Computed values

DFT (r2SCAN) gives the (010) surface of SrPt7(SO4)8 (space group P-1) (remark: may be polar) a surface energy of 0.65 J m⁻².

DFT (r2SCAN) gives monoclinic ThK2Te3 (001) (space group #12) a surface energy of 0.35 J m⁻².

DFT (r2SCAN) predicts that orthorhombic Sn3La6O2 (101) (space group #65) has a surface energy of 0.62 J m⁻².

r²SCAN+rVV10 gives the (110) surface of Hf2GaSb3 (space group P-4m2) a surface energy of 1.28 J m⁻².